DFT results

A (001)-oriented surface of KTlCl₄ (I4₁/a, #88) (d_slab = 15.1 Å) was studied in r2SCAN, where its electron affinity χ equals 5.13 eV. Within r2SCAN+D3(BJ)-ATM, a neutral Ge vacancy in SnGe4SiN8 (I-4) (28-atom cell, from the pure elements) is found to have a formation energy of 7.85 eV. Within SevenNet-l3i5 (machine-learned potential), a (100)-oriented surface of YFeGe (I4/mmm, #139) (d_slab = 6.0 Å) is found to have an E_surf of 1.24 J m-2. Within r2SCAN, Mn₂Co₃Ge (Cmmm, #65) is found to have a magnetization M of 1.57 Bohr magnetons per atom. Within SevenNet-0 (machine-learned potential), the (110) surface of SrMgLaIn (P4mm) (8.4 Å film) is found to have an E_surf of 0.42 J m-2. Within LDA, NbSe₂Br₂ (C2/m, #12) is found to have a computed minimum direct energy gap of 0.902 eV. Within SCAN+rVV10, In_Al (4-fold site) in CaPtAl₄ (P2₁/m, #11) (1 out of 16) (remark: doubtful: it includes the strain energy of another functional's geometry) is found to have a substitutional energy of 0.74 eV. A (10-10)-oriented surface of CsVI₃ (P6₃/mmc, #194) (d_slab = 20.7 Å) was studied in PBEsol (remark: not the ground state), where its E_surf equals 0.08 J m-2.